We ran r2SCAN+rVV10 on CoGeMoSe6 (P1) and found that its calculated bandgap energy is 0.0 eV.
We ran r2SCAN+rVV10 on Cu2SO4 (Fddd, No. 70) and found that its enthalpy of formation is -1.0 eV/atom. Experiment gives it a formation enthalpy of -748 kJ/mol (298.15 K).